DFT results

| Crystal | System | Functional | Remark | Result |
|---|---|---|---|---|
| Cl-covered Si(111) | reaction P(SiH3)3(g) + Cl* → P(SiH3)2* + SiH3Cl(g) (exchange with a surface group; the two bonds swap partners) at a surface Si atom, 1.15 nm² cell | transition-state theory on HSE06-D3(BJ)//r²SCAN+rVV10 with a ωB97M-V cluster correction | not checked against measurements | decadic logarithm of the unimolecular rate constant (s⁻¹) for reaction of the adsorbed complex at 800 °C -6.2; decadic logarithm of the unimolecular rate constant (s⁻¹) for reaction of the adsorbed complex at 1000 °C -3.9 |
| otherwise clean Si(001)-2×1, with one Ge atom in the nearest like top site that isn't bonded to the site | reaction SiH2* → SiH* + H* (decomposition of an adsorbed fragment; the group's H moves to a surface Si atom that is bonded to its site) bridging neighbouring atoms of two dimers in one row (Si and Si), 2.36 nm² cell | transition-state theory on rev-vdW-DF2//r²SCAN+rVV10 | r2SCAN+rVV10 missed its lab check on barriers; the reference surface relaxed to a lower form | log10[k(400 °C)/s⁻¹] 8.0; log10[k(600 °C)/s⁻¹] 9.2; log10[k(800 °C)/s⁻¹] 9.9; log10[k(1000 °C)/s⁻¹] 10.4 |
| hydroxylated (101) surface of α-cristobalite SiO2, 4.9 OH nm⁻², all single silanols | reaction O-SiMe2(NMe2)* + H2O2 → O-SiMe(NMe2)(OMe)* + H2O (oxidant's insertion; following O-H* + SiMe2(NMe2)2 → O-SiMe2(NMe2)* + HNMe2; the grafted Si is bonded to one O of the surface), 1.63 nm² slab cell | transition-state theory on rev-vdW-DF2//r²SCAN+rVV10 | not checked against measurements; a structure isn't fully relaxed | log k (base 10, s⁻¹) referenced to the adsorbed state, T = 300 °C -1.7; log k (base 10, s⁻¹) referenced to the adsorbed state, T = 400 °C 0.5 |